Computed values

an antiparallel bilayer of PtSe2 on SnS2 in AbC BaC stacking, sites lettered from the bottom, anions in capitals, strained to a common lattice
functional: rev-vdW-DF2
remark: not checked against measurements
calculated energy band gap: 0.21 eV

the reaction Ru(tmm)(CO)3* → Ru(CO)3* + tmm* on Ru(0001) precovered with 7.5 H per nm², 1.59 nm² cell, tmm: trimethylenemethane
functional: optB88-vdW//rev-vdW-DF2
remark: the same calculation in rev-vdW-DF2 missed its lab check on clean surfaces' barriers; an adsorbed state may be short-lived; DFT didn't follow the whole path
Ea from the adsorbed reactant: 0.45 eV